DFT results

harmonic transition-state theory on optB88-vdW//rev-vdW-DF2 predicts that the reaction Hf(CH3O)(MeCp)(CH3)* → Hf(CH3O)(MeCp)* + CH3* on Hf/N-terminated HfN(100) (remark: the same calculation in rev-vdW-DF2 missed its lab check on barriers; the saddle has no imaginary mode on a rigid slab) has a log10 of the forward rate coefficient in s⁻¹ at 200 °C of 5.9, a log10 of the forward rate coefficient in s⁻¹ at 300 °C of 7.1, a log10 of the forward rate coefficient in s⁻¹ at 400 °C of 7.9 and a common logarithm of the rate constant of the back reaction in s⁻¹ per site, at 300 °C and unit coverages of 7.1.
B3LYP-D4/C-PCM with no outer waters gives [V(NH3)(H2O)5]²⁺ in aqueous solution (S = 3/2 state in an octahedral environment) an O–H bond length for the most positively charged H of 0.971 Å, a vibrational ZPE of 419.0 kJ mol⁻¹ and a vanadium coordination number (CN) of 6.